First-principles data

r2SCAN+rVV10 predicts that a single K atom on free-standing 1H-MoS2 monolayer with a double O_S substitution at one S column (at the transition state for crossing the sheet) has a shortest K-S distance of 2.98 Å and a deformation energy of the sheet of 7.26 eV.